An O atom (bonded to 3 In at 2.08 to 2.13 Å) in a-InGaZnO4 at a low density of 5.53 g/cm³ (pristine, quenched model 8) was studied in r2SCAN with semicore states (remark: such values missed their lab check; a learned potential made the glass), where its ¹⁷O QCC (C_Q) equals 3.86 MHz.